| crystal | space group | system | method | substitutional energy [eV] |
|---|---|---|---|---|
| Al4P3N | P-43m | selenium dopant on a phosphorus site, 1 in 12 | MACE-MPA-0 (machine-learned potential) | -0.36 |